Computed values

[B2GP-PLYP-D3(BJ)//ωB97X-D3(BJ)] gas-phase DEA reaction GeH₂Br₂ + e⁻ → GeHBr₂ + H⁻ (remark: not checked against measurements): E_th (thermochemical, 0 K) = 2.75 eV
[LAK on r2SCAN geometries] amorphous InGaZnO₄ with a low mass density of 5.53 g cm⁻³, In atom (bonded to 6 O at 2.06 to 2.26 Å), defect-free quenched configuration #3 (remark: such values missed their lab check, which had only other elements; a learned potential made the glass): ¹¹⁵In quadrupolar coupling constant C_Q = 168 MHz
[PBEsol on r2SCAN+rVV10 geometries] proton bound to O at the head-to-tail 90° domain wall on (011) in polar orthorhombic (Pca21) HfO2, a twin that exchanges b and c, by the operation (a,c,b), charge +1, defect at (0.25, 0.75, 0.25) of the non-polar parent's cell, O site 3-fold in one domain and 4-fold in the other, one defect per 74 Å² of wall, wall moving with oxygen staying in its cation tetrahedron (remark: not checked against measurements): activation energy for motion of an equal area of pristine domain wall = 0.079 eV
[r2SCAN ΔSCF] amorphous multicomponent oxide with In, Ga and Zn cations in a mole ratio of 2:1:1, In atom (neighbours O at 2.05, 2.06, 2.10, 2.26 and 2.27 Å; nearest metal Ga at 3.20 Å), defect-free quenched configuration #1 (remark: not checked against measurements; a learned potential made the glass): In 3d binding energy relative to the average for indium in the defect-free film = 0.14 eV
[optB88-vdW//rev-vdW-DF2] decomposition of surface-bound HCHO to surface-bound CH₂ and oxygen adatom on Mo(110) (remark: not checked against measurements): reaction energy with each species adsorbed separately = -1.54 eV
[DFT-HSE06] monoclinic HfO₂ (space group P2₁/c), Wᵢ defect, charge -1, spin 1/2, about C1 symmetry, nucleus: W with 5 O at 2.11 to 2.28 Å and 2 Hf at 2.55 to 2.58 Å, part of the defect and with the most spin: spin density integrated over the atom's Voronoi cell = 0.722 electrons, PAW-sphere s spin population of the atom = 0.062 electrons, p-orbital spin population in the atom's PAW sphere = 0.003 electrons, d contribution to the site's PAW-sphere spin magnetisation = 0.622 electrons
[RPBE + defect scattering theory] TiSi₂ (space group Cmcm), Cl_Si defect, 4c Si position, closest atom Si at 2.51 Å (remark: not checked against measurements): average residual resistivity per at.% over crystal directions, dilute limit = 45.3 μΩ cm per at.%
[r2SCAN on r2SCAN+rVV10 geometries] a free-standing (111) film of 5 cation layers cut from polar orthorhombic (Pca21) ZrO2, polar axis c, with 3 H2O taken up on each face and 1 × (H⁺ taken off on the positive face and H⁺ added on the negative face) per 46 Å² cell (remark: not checked against measurements): surface energy (mean of both faces, relative to the crystal and free H2O at 0 K) = -0.04 J m⁻², ΔE vs. bulk m-phase (P21/c) and free H₂O at 0 K = 39.4 meV per cation, ΔE_bulk of the parent phase relative to the m-phase (P21/c) = 50.0 meV per cation, ΔE per cell for H₂O uptake by the bare film (ΔE < 0 is favorable) = -7.914 eV
[LC-ωPBE-D3(BJ)/SMD//B3LYP-D4] HF-induced Si–H bond breaking in the SiGe model cluster Si(GeH₃)(OH)₂–H in water, 1 M etchant, 3 more waters treated explicitly, associative channel (remark: this method missed its lab check): Gibbs free energy of the reactant complex relative to the separated reactants at 25 °C = 20.0 kJ/mol, Gibbs activation energy ΔG‡ of TS1 measured from the separate reactants (2 H transfers with formation of the Si-F bond, 25 °C) = 51.2 kJ/mol, relative Gibbs energy of the intermediate adduct (25 °C, separated reactants taken as zero) = 48.6 kJ/mol, Gibbs free energy ΔG at 25 °C of the second transition state, in which the Si–H bond breaks and hydrogen is transferred, referenced to infinitely separated reactants = 72.4 kJ/mol, G(product complex) − G(separated reactants) at 25 °C = -84.0 kJ/mol
[HSE06-D3(BJ)//r2SCAN+rVV10 with a CCSD(T) cluster correction] Cl-covered Si(110), reaction SiH2(g) + Cl* → SiH2Cl* (insertion in a surface bond) at a surface Si atom, 1.25 nm² cell (remark: not checked against measurements; a structure isn't fully relaxed; includes the strain of a crowded layer): transition-state energy relative to the separated reactants = 0.11 eV
[B2GP-PLYP-D3(BJ)//ωB97X-D3(BJ)] gas-phase dissociative electron attachment e⁻ + ZnMeCl → ZnMe + Cl⁻ (remark: not checked against measurements): E_th (thermochemical, 0 K) = 1.11 eV
[r2SCAN ΔSCF] cubic In₂O₃, N_O–F_O complex, charge 0, atom: N with 4 In at 2.12 to 2.17 Å, part of the defect (remark: such values missed their lab check): N 1s core-level shift with respect to N_O in the -1 charge state = 0.67 eV, initial-state term of ΔE_B(N 1s) (reference: N on the O site, defect charge -1) = 0.66 eV, final-state relaxation contribution to the N 1s BE shift (reference: N on the O sublattice at charge -1) = 0.01 eV
[r2SCAN+rVV10] clean (110) InP, reaction Al (adatom) + In (top layer) → Al (top layer) + In (adatom) (incorporation of an adatom), cell area 1.47 nm² (remark: charges from the smooth valence density): Bader charge of the Al atom (as an adatom) = 1.24 e, Bader charge of the Al atom (in the top layer) = 1.99 e
[optB88-vdW//r2SCAN+rVV10] TiN(100) (clean surface), reaction [C4H7O]* + Mo(cht)(CO)3 → [C4H7O]Mo(cht)(CO)2* + CO (Mo(cht)(CO)3 = tricarbonyl(cycloheptatriene)molybdenum) at a full inhibitor layer of butanal (bound by butanal → C4H7O* + ½ H2; 5.6 per nm²), surface cell area 1.78 nm² (remark: not checked against measurements; a spectator ligand has slipped on or left its metal; its electronic state is in doubt): barrier height measured from the adsorbed state = 3.13 eV
[optB88-vdW//r2SCAN+rVV10] amorphous MoO3 with 4.1 OH per nm² (a model of molybdenum's native oxide), reaction Si(nPr)(OMe)3 → Si(nPr)(OMe)2* + OMe* (Si(nPr)(OMe)3 = trimethoxy(propyl)silane), 1.46 nm² cell (remark: not checked against measurements; one patch of a glass that a learned potential made): energy change of reaction from isolated reactants to adsorbed products = -1.52 eV
[ωB97X-D3(BJ)] gaseous Bi(SiH3)⁻, doublet, anion of: (silyl)bismuth: Bi Hirshfeld charge = -0.62 e, net Hirshfeld charge of the SiH3 fragment = -0.38 e, net Hirshfeld spin population at the Bi site = 0.90, Hirshfeld spin population (N_α − N_β) of the SiH₃ moiety = 0.10
[r2SCAN+rVV10] amorphous Si₃N₄ with 4.3 NH₂ and 4.3 NH per 100 Å² of surface, reaction [C8H17O3P]H* + RuO4 → [C8H17O3P]ORuO2(OH)* at a full inhibitor layer of octylphosphonic acid (bound by OctPO3H2 + NH2* → PC8H18O3* + NH3; 4.3 per nm²), surface cell area 1.16 nm² (remark: not checked against measurements; its edge-sharing tetrahedra may be unusually reactive; one patch of a glass that a learned potential made; the slab has a lower form): transition-state energy relative to the separated reactants = 0.56 eV, barrier height measured from the adsorbed state = 1.03 eV, energy change of reaction from isolated reactants to adsorbed products = -1.57 eV
[HSE06 on r2SCAN geometries] amorphous In-Ga-Zn oxide (In:Ga:Zn = 3:1:2), O atom (neighbours In at 2.14 Å (which has 6 O), In at 2.15 Å (5 O), In at 2.20 Å (5 O), In at 2.53 Å (5 O); 2.52 Å from the defect) at an O vacancy (charge +1; the missing O was bonded to 3 In; nearest metals In at 2.0 Å, In at 2.0 Å, In at 2.2 Å, Ga at 3.5 Å and Zn at 3.7 Å) (remark: not checked against measurements; a learned potential made the glass; this form is never the stable one in HSE06): ¹⁷O isotropic hyperfine coupling constant = -81.6 MHz, principal value of A(¹⁷O) with the smallest magnitude = -72.8 MHz, principal ¹⁷O hyperfine coupling constant of intermediate magnitude = -74.5 MHz, oxygen-17 principal hyperfine parameter A of largest magnitude = -97.5 MHz
[harmonic transition-state theory on rev-vdW-DF2] surface reaction Co(PF₃)₂_ads → Co(PF₃)_ads + PF₃_ads at the Co/Si-terminated (100) surface of CoSi (remark: this method missed its lab check on barriers; no saddle, as the path falls straight to the products): log10 of the reverse reaction rate per site in s⁻¹ at unit coverages and 300 °C = 11.7
[DFT-PBEsol] perovskite polymorph of SrSnO₃, epitaxial (110) film, in-plane biaxial strain of -2%, orthorhombic Pnma, pseudocubic cell with a ≤ b (remark: the same calculation in r2SCAN+rVV10 missed its lab check; r2SCAN+rVV10 missed a lab check of how strain shifts anatase's soft mode): frequency of the a-polarised soft phonon = 213 cm-1, soft-mode frequency along the b axis = 213 cm-1, soft phonon frequency for polarization along c = 153 cm-1, relative contribution of the soft mode to the lattice dielectric constant along a = 0.14, relative weight of the soft mode in the phonon part of the permittivity (E ∥ b) = 0.14, Δε_soft/ε_ion along c = 0.29
[PBE0-D3(BJ)//ωB97X-D3(BJ)] electron-impact cracking of GaH₂(NH₂) gas to GaH₂⁺ + NH₂ + 2e⁻ (remark: not checked against measurements): E_th (thermochemical, 0 K) = 10.90 eV
[r2SCAN+rVV10//rev-vdW-DF2] hydrogen transfer from adsorbed SiHN(CH₃)₂ to the Si-terminated TiSi(210) surface (b < c < a setting) to form adsorbed SiN(CH₃)₂ (remark: the same calculation in rev-vdW-DF2 missed its lab check): reaction barrier measured from the adsorbed reactant = 0.61 eV
[DFT-HSE06] Al₀.₇₅Sc₀.₂₅N:P (wurtzite, 4.17% of anion sites substituted), zero pressure, one Al₃₆Sc₁₂P₂N₄₆ SQS (remark: not checked against measurements): a-axis lattice parameter = 3.254 Å, lattice constant c = 5.031 Å
[DFT-r2SCAN] amorphous multicomponent oxide with In, Ga and Zn cations in a mole ratio of 2:1:2, O atom (neighbours Ga at 1.92 Å (which has 4 O), In at 2.11 Å (5 O), In at 2.21 Å (4 O); 3.25 Å from the defect) at an O vacancy (charge +1; the missing O was bonded to 3 In and 1 Zn; nearest metals In at 2.0 Å, Zn at 2.1 Å, In at 2.2 Å, In at 2.6 Å and Zn at 3.6 Å) (remark: not checked against measurements; a learned potential made the glass; this form is never the stable one in HSE06): ¹⁷O isotropic hyperfine coupling constant = -33.3 MHz, principal value of A(¹⁷O) with the smallest magnitude = -26.0 MHz, principal ¹⁷O hyperfine coupling constant of intermediate magnitude = -26.2 MHz, oxygen-17 principal hyperfine parameter A of largest magnitude = -47.7 MHz
[binary-encounter-Bethe (BEB) theory on Hartree-Fock orbitals with an ωB97M-V threshold] gaseous SnClBr, name: bromochlorotin (remark: not checked against measurements): Maxwellian-averaged ionization rate coefficient at an electron temperature of 2 eV = 3.7e-16 m³/s, Maxwellian-averaged ionization rate coefficient at an electron temperature of 3 eV = 3.1e-15 m³/s, Maxwellian-averaged ionization rate coefficient at an electron temperature of 5 eV = 1.9e-14 m³/s, Maxwellian-averaged ionization rate coefficient at an electron temperature of 10 eV = 9.2e-14 m³/s
[ωB97X-D3(BJ)] gaseous Pd(PF3)3, name: tris(trifluorophosphine)palladium: central atom–ligand distance d(Pd–P) = 2.247 Å, smallest phosphorus–palladium–phosphorus angle = 119 deg, widest P–Pd–P angle = 121 deg
[HSE06 on r2SCAN geometries] amorphous In-Ga oxide (In:Ga = 1:2), Ga atom (bonded to 4 O; 3.27 Å from the defect) at an O vacancy (charge 0; the missing O was bonded to 4 In; nearest metals In at 1.9 Å, In at 2.1 Å, In at 2.2 Å, Ga at 3.3 Å and In at 3.6 Å) (remark: such values missed their lab check; a learned potential made the glass): ⁷¹Ga quadrupolar coupling constant C_Q = 5.2 MHz
[DFT-r2SCAN] C (space group Fd-3m), interstitial Li: Q_Bader(Li), q = +1 = 0.80 e, Q_Bader(Li), q = 0 = 0.80 e
[RPBE on r2SCAN geometries] Al₃Sc (space group Pm-3m), Rh dissolved, chemical potentials bounded by the elemental phases or spontaneous vacancy formation, competing compounds not considered (remark: the same calculation in r2SCAN missed its lab check): activation energy for Al-vacancy-mediated diffusion at equilibrium under Al-rich conditions, referenced to the most stable site = 2.91 eV, equilibrium E_a for Al-vacancy-assisted diffusion from the ground-state site, Sc-rich = 2.33 eV
[optB86b-vdW on r2SCAN geometries] CoSi₂ (space group Fm-3m), Sn_Si defect (remark: not checked against measurements): E_sol(Sn), μ_Sn = E_bulk(Sn), μ_Si = E_bulk(Si) = 1.65 eV
[r2SCAN on r2SCAN+rVV10 geometries] dried amorphous SiO₂ surface with strained, exposed Si and a free OH density of 1.4 nm⁻², surface O atom (bonded to Si, and to C of the adsorbate; 1.8 Å below the adsorbate-free surface's top heavy atom) beside reacted CoCp(CO)2 (inserted into a surface Si-O bond), surface coverage 0.69 nm⁻² (remark: one small patch, and a learned potential made the glass; the surface is metastable, as it has a lower form; other products may be lower): Bader effective charge of oxygen in the ground state = -1.38 e, q_Bader(O) with the core hole (hole charge included) = -0.81 e
[PBE0-D3(BJ)/SMD//B3LYP-D4 with no outer waters] aqueous conversion of [Hf(C2H5NO2)(OH)2(H2O)3]²⁺ (distorted pentagonal bipyramidal, singlet, ligand bound by 2 carboxyl O, protonated at amine N) to [Hf(C2H5NO2)(OH)2(H2O)3]²⁺ (octahedral, singlet, ligand bound by 1 carboxyl O, protonated at amine N), ligand, in any protonation state: glycinate (remark: not checked against measurements): standard-state Gibbs free energy change (25 °C) = -11.7 kJ/mol